Computed values

hexagonal NbSiC₂ (P6₃mc), -1.6% uniaxial strain along [11-20] by PET-OMat-S (machine-learned potential) => E_strained − E_unstrained 2.632 meV/atom, stress along the uniaxial loading direction (positive for tension) -4.356 GPa
MoSSe, two-dimensional crystal, +3% biaxial strain in its plane by GFN1-xTB (tight binding) => E_strained − E_unstrained 17.12 meV/atom, average in-plane stress (tensile positive) 2.729 N/m
monoclinic LiAgGeS₃ (P2₁), +2% biaxial strain in the (001) plane by PET-OMat-S (machine-learned potential) => E_strained − E_unstrained 3.522 meV/atom, avg. in-plane stress (+ = tension) 1.264 GPa
orthorhombic Pb₂ZrTiO₆ (Pmm2), +1.5% shear strain between [001] and [100] by GGA-PBE => E_strained − E_unstrained -0.069 meV/atom, tangential stress 0.059 GPa
kochkarite (PbBi4Te7) (P-3m1), +1.5% biaxial strain in the (0001) plane, other dimensions held by PET-OMAD-S+D3(BJ) (machine-learned potential) => E_strained − E_unstrained 3.832 meV/atom, avg. in-plane stress (+ = tension) 1.251 GPa
Ti4Nb4C5 (Cm), +2.4% biaxial strain in the (001) plane by PET-OMat-S (machine-learned potential) => E_strained − E_unstrained 17.15 meV/atom, avg. in-plane stress (+ = tension) 8.539 GPa
trigonal GaAlPSb (P3m1), +3.38% shear strain between [1-100] and [0001] by MACE-MPA-0 (machine-learned potential) => E_strained − E_unstrained 2.682 meV/atom, tangential stress 0.992 GPa
cubic MgCuAl₄O₈ (F4̄3m), -1% uniaxial strain along [001] by MACE-MPA-0 (machine-learned potential) => E_strained − E_unstrained 0.448 meV/atom, stress along the uniaxial loading direction (positive for tension) -1.452 GPa
orthorhombic Au₂PbP₂ (Cmcm), +1.5% biaxial strain in the (010) plane by PET-OMat-S (machine-learned potential) => E_strained − E_unstrained 4.333 meV/atom, avg. in-plane stress (+ = tension) 2.089 GPa
CoRh2CuAl8 (Cmmm), -3% biaxial strain in the (100) plane by GGA-PBE (remark: doubtful) => E_strained − E_unstrained 21.75 meV/atom
hexagonal SiO₂ (P6₂22), -2% biaxial strain in the (0001) plane by PBE+D3(BJ) => E_strained − E_unstrained 4.130 meV/atom, avg. in-plane stress (+ = tension) -2.427 GPa
w-BN (P6₃mc), -2.4% biaxial strain in the (0001) plane by PBE+D4 => E_strained − E_unstrained 24.87 meV/atom, avg. in-plane stress (+ = tension) -29.26 GPa
tetragonal Zn₃S₂Te (I4̄m2), -4.5% biaxial strain in the (001) plane by LDA => E_strained − E_unstrained 24.94 meV/atom, avg. in-plane stress (+ = tension) -4.416 GPa
rhombohedral EuSrAsI (R3m), +4.5% shear strain between [1-100] and [0001] by PET-OMat-S (machine-learned potential) => E_strained − E_unstrained 3.985 meV/atom, tangential stress 0.818 GPa
antifluorite Na₂S, +1% biaxial strain in the (001) plane, other dimensions held by PET-OMat-S+D3(BJ) (machine-learned potential) => E_strained − E_unstrained 1.076 meV/atom, avg. in-plane stress (+ = tension) 0.739 GPa
3C-SiC (F-43m), +1% biaxial strain in the (001) plane by PET-MAD-S 1.6+D3(BJ) (machine-learned potential) => E_strained − E_unstrained 2.484 meV/atom, avg. in-plane stress (+ = tension) 3.843 GPa
wurtzite ZnTe (P63mc), +2.4% biaxial strain in the (0001) plane, other dimensions held by GGA-PBE => E_strained − E_unstrained 10.10 meV/atom, avg. in-plane stress (+ = tension) 2.259 GPa
tetragonal Sr₂HfRuO₆ (I4/m), +2.25% shear strain between [110] and [001] by MACE-MPA-0 (machine-learned potential) (remark: doubtful: the cells may differ in a second way, such as a distortion that only some of them made, so their differences needn't come from the stated change) => E_strained − E_unstrained 0.489 meV/atom, tangential stress 1.064 GPa
CdCl2 (R-3m), +3% biaxial strain in the (0001) plane by PBE+D3 => E_strained − E_unstrained 8.405 meV/atom, avg. in-plane stress (+ = tension) 1.876 GPa
tetragonal K₂HgO₂ (I4/mmm), -3% biaxial strain in the (110) plane, other dimensions held by CHGNet 0.3.0 (machine-learned potential) => E_strained − E_unstrained 11.09 meV/atom, avg. in-plane stress (+ = tension) -2.716 GPa
monoclinic Sn₂S₃Se (Cm), +0.75% biaxial strain in the (100) plane by MACE-MPA-0+D3(BJ) (machine-learned potential) => E_strained − E_unstrained 1.299 meV/atom, avg. in-plane stress (+ = tension) 1.183 GPa
cubic K₂SeBr₆ (Fm3̄m), -1% biaxial strain in the (001) plane by GGA-PBEsol => E_strained − E_unstrained 0.499 meV/atom, avg. in-plane stress (+ = tension) -0.237 GPa
MnP-type FeP (Pnma), +3% biaxial strain in the (001) plane by PET-OMat-S (machine-learned potential) => E_strained − E_unstrained 22.72 meV/atom, avg. in-plane stress (+ = tension) 9.998 GPa
PbSnTe2 (P4/mmm), +1.5% uniaxial strain along [100] by GGA-PBEsol => E_strained − E_unstrained 1.151 meV/atom, stress along the uniaxial loading direction (positive for tension) 0.771 GPa